When the reaction Ru(C6H6)(chd)(g) + 31 O3(g) → Ru(s) + 12 CO2(g) + 31 O2(g) + 7 H2O(g) (chd: 1,3-cyclohexadiene) is calculated with ωB97M(2) with measured sublimation enthalpies (remark: the same calculation in ωB97M-V missed its lab check), the reaction enthalpy at 298 K is -124.97 eV.

We ran ωB97M(2) with measured sublimation enthalpies on the reaction Mo(PhMe)2(g) + 14 HCOOH(g) → Mo(s) + 28 CO(g) + 22 H2(g) (remark: the same calculation in ωB97M-V missed its lab check) and found that its reaction enthalpy at 298 K is 21.09 eV.